Calculated properties

When TiSnSe₄ (space group #12) (+2.4% biaxial strain in the (100) plane) is calculated with r2SCAN+D3(BJ), the lowest optical phonon at the zone centre (negative if imaginary) is -63.97 cm⁻¹.
When In₂B₂AsSb₃ (space group #115) is calculated with HSEsol, the lowest optical phonon at the zone centre (negative if imaginary) is 30.94 cm⁻¹.
When LiSeAsS (space group Pm) is calculated with r2SCAN, the lowest optical phonon at the zone centre (negative if imaginary) is 104.4 cm⁻¹.
When rhombohedral BaTiO3 (space group R3m) (+1.6% biaxial strain in the (0001) plane) is calculated with PBEsol, the lowest optical phonon at the zone centre (negative if imaginary) is 147.0 cm⁻¹.
We ran PBEsol on BaZrN2 (space group P4/nmm) (at 8 GPa) and found that its lowest optical phonon at the zone centre (negative if imaginary) is 86.29 cm⁻¹.
We ran HSE06 on MgIn₂TiO₆ (space group #146) and found that its lowest optical phonon at the zone centre (negative if imaginary) is 135.6 cm⁻¹.
When Ga7AlS8 (space group P3m1) (-1% uniaxial strain along [11-20]) is calculated with r2SCAN+D3(BJ), the lowest optical phonon at the zone centre (negative if imaginary) is 15.17 cm⁻¹.
We ran BEEF-vdW on Cs₂AgAuTe₂ (space group #187) (+1% uniaxial strain along [0001]) and found that its lowest optical phonon at the zone centre (negative if imaginary) is 27.25 cm⁻¹.
When Ca₂Ni₃Au (space group #166) is calculated with r2SCAN, the lowest optical phonon at the zone centre (negative if imaginary) is 109.5 cm⁻¹.
When Sn₅C (space group #156) is calculated with HSE06, the lowest optical phonon at the zone centre (negative if imaginary) is 33.26 cm⁻¹.
When HfZrRu2Sb2 (space group P-4m2) is calculated with PBEsol, the lowest optical phonon at the zone centre (negative if imaginary) is 92.25 cm⁻¹.
We ran AM05 on LaIn₂O₄I (space group #123) and found that its lowest optical phonon at the zone centre (negative if imaginary) is -66.34 cm⁻¹.